r2SCAN+rVV10 gives rhombohedral cesium germanium bromide a calculated Kane parameter E_p for the transition across the lowest direct bandgap of 3.23 eV and a calculated offset of the absorption edge above E_g of 0.13 eV.